DFT results

When a (001) film of ZrMnGe (about 14 Å thick (on the ordered crystal's own axes), with Hf for the outermost Zr) is calculated with PBEsol, the mean nearest-neighbour distance is 2.542 Å, the vertical distance between the top and bottom atoms is 10.41 Å and the separation between a replacement atom and the closest atom in the rest of the thin film is 2.660 Å.
When CsRb2Cr3Se6 [Cm] is calculated with PBEsol+DMFT, the computed band gap is 1.3 eV.
We ran r2SCAN on a neutral vacant Cu site (VCu) (7-fold site) in AgCu8Se6 [R-3] (30-atom cell) and found that its average DOS within approximately ±0.4 eV of the Fermi level is 0.600 states/eV per atom.
We ran HSE12s on ordered Zr0.5Ti0.5PtSi [R3m] and found that its computed band gap is 1.6 eV.
We ran PBEsol on a neutral Cu vacancy (site 1 of 6) in Ag2Cu3In [P3m1] (48-atom cell) and found that its average DOS within approximately ±0.4 eV of the Fermi level is 0.314 states/eV per atom.
We ran HSE06 on neutral Xe at an interstitial site (Xe(i)) in CaInVF6 [P312] (27-atom cell, from the pure elements) (remark: doubtful: it includes the strain energy of another functional's geometry) and found that its E_f is 2.1 eV.
We ran N12 on the (001) surface of Y6Rh5Ga [Immm] (21.7 Å film) and found that its average DOS within approximately ±0.2 eV of the Fermi level is 0.636 states/eV per atom.
We ran r2SCAN on Cu2HgSnSTe3 [Cm] and found that its unit-cell edge length a is 8.606 Å, its b-axis length is 8.629 Å, its c-axis length is 7.350 Å, its ρ_calc is 6.415 g/cc, its mean nearest-neighbour distance is 2.477 Å and its average distance from S to its 4 nearest neighbors is 2.433 Å.